Computed values

1. (0001) SnMn₃ surface [P6₃/mmc], 6.4 Å slab: PBE (remark: doubtful: it includes the strain energy of another functional's geometry) surface energy 1.43 J/m2
2. (100) Cu₂CeGe₂ surface [I4/mmm], 4.2 Å slab: PBEsol (remark: doubtful: it includes the strain energy of another functional's geometry) surface energy 1.50 J/m2
3. WAlN2 [P3m1], (11-20) surface, 6.0 Å film: PBE surface energy 1.25 J/m2
4. Sn2SSe [Pmn21], (100) surface, 4.1 Å film: PBEsol (remark: doubtful: it includes the strain energy of another functional's geometry) surface energy 0.31 J/m2
5. Fe3Ni4 [C2/m], (001) surface, 5.8 Å film: SevenNet-0 (machine-learned potential) surface energy 1.52 J/m2
6. (001) B1 lead sulfide surface, 5.9 Å slab: PBEsol surface energy 0.17 J/m2
7. (112̄0) vanadium aluminum carbide MAX phase surface [P6₃/mmc], 5.8 Å slab: r²SCAN (remark: doubtful: it includes the strain energy of another functional's geometry) surface energy 2.92 J/m2
8. NiCu4 [R-3m], (10-11) surface, 6.5 Å film: PBEsol surface energy 2.05 J/m2
9. (010) NbTiGe₂ surface [Cmmm], 4.7 Å slab: RPBE (remark: doubtful: it includes the strain energy of another functional's geometry) surface energy 0.83 J/m2
10. (001) zirconium disulfide surface [P2₁/c], 6.2 Å slab: PET-OMat-S (machine-learned potential) surface energy 0.41 J/m2
11. (010) CoScSi surface [Pnma], 8.0 Å slab: MACE-MPA-0 (machine-learned potential) surface energy 1.98 J/m2
12. rock-salt HfC [Fm-3m], (001) surface, 6.9 Å film: LDA surface energy 2.15 J/m2; vs measured: HfC (phase not stated): mean surface energy = 1.825 J/m² (1773 K, multiphase equilibrium)